First-principles data

NbIrSi in No. 216; DFT (LDA); hole effective mass m_h* harmonically averaged over directions: 0.361 mₑ; G_Hill: 90.67 GPa; VRH Young's modulus: 240.0 GPa; elastic stiffness constant C11: 317.9 GPa; elastic stiffness constant C12: 181.2 GPa